crystal & system & method & remark & isotropic ¹⁷⁷Hf hyperfine coupling a [MHz] & axial ¹⁷⁷Hf hyperfine coupling b (A∥ = a + 2b) [MHz] \\
\hline
m-hafnium(IV) oxide & (Zr$_\text{Hf}$ + Ta$_\text{Hf}$) complex, charge -1, spin 1, about C1 symmetry, nucleus: Hf with 7 O at 2.04 to 2.26 Å, 3.4 Å from the atom with the most spin & DFT-HSE06 & hardly checked against measurements for such a metal; the isotropic part lacks core polarization & 6.43 & -0.13 \\